Simulation summary

Formula  Symmetry  Method  Result  lab value
SrAgSn  Pnma  DFT (r2SCAN)  density 6.40 g/cm³; energy above competing phases 33 meV/atom; cohesive energy 3.19 eV/atom; states at Fermi level 0.54 per eV per atom  -
Ti4CuO2  P-3m1  DFT (r2SCAN)  density 5.60 g/cm³; energy above competing phases 133 meV/atom; cohesive energy 5.62 eV/atom; states at Fermi level 0.61 per eV per atom  -
zinc blende AlSb  -  r2SCAN+rVV10  density 4.23 g/cm³; energy above competing phases -234 meV/atom; cohesive energy 3.50 eV/atom  density 4218 kg/m³ (298 K), cohesive energy 3.3 eV per atom (zincblende)
monoclinic Zr$_{2}$SeS$_{2}$  C2/m  r2SCAN+rVV10  density 5.10 g/cm³; energy above competing phases 11 meV/atom; cohesive energy 5.95 eV/atom; states at Fermi level 0.45 per eV per atom  -
PbSb2O6  P-31m  DFT (r2SCAN)  density 6.85 g/cm³; energy above competing phases -82 meV/atom; cohesive energy 4.32 eV/atom  -
tetragonal Ti$_{3}$Ru$_{4}$Si  P4/mmm  DFT (r2SCAN)  density 8.63 g/cm³; energy above competing phases 23 meV/atom; cohesive energy 6.37 eV/atom; states at Fermi level 0.10 per eV per atom  -
trigonal Sb$_{3}$Te$_{2}$S  P$\bar{3}$m1  HSE06+D3  density 6.52 g/cm³; energy above competing phases 14 meV/atom  -
monoclinic SnNbTe$_{6}$  C2/m  r2SCAN+rVV10  density 6.67 g/cm³; energy above competing phases 56 meV/atom; cohesive energy 3.42 eV/atom; states at Fermi level 0.53 per eV per atom  -
YTaB4  P6/mmm  DFT (r2SCAN)  density 8.39 g/cm³; energy above competing phases -51 meV/atom; cohesive energy 6.93 eV/atom; states at Fermi level 0.15 per eV per atom  -
orthorhombic Zr$_{3}$NiO  Cmcm  DFT (r2SCAN)  density 7.22 g/cm³; energy above competing phases -25 meV/atom; cohesive energy 6.30 eV/atom; states at Fermi level 0.63 per eV per atom  -
HfMoAl  Cmcm  DFT (r2SCAN)  density 9.51 g/cm³; energy above competing phases 7 meV/atom; cohesive energy 5.55 eV/atom; states at Fermi level 0.61 per eV per atom  -
hexagonal NbMnSi  P$\bar{6}$2m  DFT (r2SCAN)  density 6.77 g/cm³; energy above competing phases 11 meV/atom; states at Fermi level 0.56 per eV per atom  -
Er2Co2Sn  Cmmm  DFT (r2SCAN)  density 9.42 g/cm³; energy above competing phases 44 meV/atom; states at Fermi level 0.31 per eV per atom  -
Rb2TiO3  Cmce  DFT (r2SCAN)  density 3.71 g/cm³; energy above competing phases 6 meV/atom; cohesive energy 5.06 eV/atom  -
Sr2DyTaO6  P21/c  DFT (r2SCAN)  density 7.24 g/cm³; energy above competing phases -44 meV/atom  -
Ca2WO5  P21/c  DFT (r2SCAN)  density 5.56 g/cm³; energy above competing phases 41 meV/atom; cohesive energy 6.25 eV/atom  -